First-principles data

Q: What does r2SCAN+rVV10 give for AcHg₂In (space group Cmcm)?
A: The shear modulus μ is 6 GPa and the Young's modulus (Y) is 18 GPa.

Q: What does DFT-r2SCAN give for kappa-Mo₄O₃Zr₉?
A: The shear modulus μ is 72 GPa and the Young's modulus (Y) is 190 GPa.

Task: estimate the r2SCAN+rVV10 result for Ba₂CaRh (space group Immm).
Answer: shear modulus μ 10 GPa and Young's modulus (Y) 24 GPa

Task: estimate the DFT-r2SCAN result for BaMg₂O₃ (space group P-3m1).
Answer: shear modulus μ 60 GPa and Young's modulus (Y) 153 GPa